Simulation summary

Calculations on the reaction MoCl5 → MoCl4* + Cl* at a full inhibitor layer of (dimethylamino)dimethyl(3,3,3-trifluoropropyl)silane (bound by SiMe2(C2H4CF3)(NMe2) → SiC6H13NF3* + CH3*; 1.3 per nm²), less one molecule per cell, on clean W(110) (1.48 nm² surface unit cell) with rev-vdW-DF2//r2SCAN+rVV10 (remark: not checked against measurements; a higher saddle may lie on the way; an unconfirmed saddle) yield an apparent activation energy relative to the separated reactants of -5.66 eV, an energy barrier with respect to the adsorbed state of 0.22 eV and a ΔE‡ shift of the TS level by the inhibitor (inhibited − uninhibited, best site on each) of 0.47 eV.